Computed values

a-Al2O3 (7.2 F/nm²), surface Al atom (bonded to 4 O and F, and to Cl of the adsorbate; 1.7 Å below the adsorbate-free surface's top heavy atom) beside intact adsorbed ZrCl4, coverage = 0.90/nm2
functional: r2SCAN+rVV10
remark: one small patch, and a learned potential made the glass; the surface is metastable, as it has a lower form; a bond of the surface opens
smallest bond length d(Al–O): 1.81 angstrom
largest bonded Al–O distance: 2.19 angstrom
bonded Al–F distance: 1.82 angstrom
length of the Al-Cl bond to the adsorbed species: 2.29 angstrom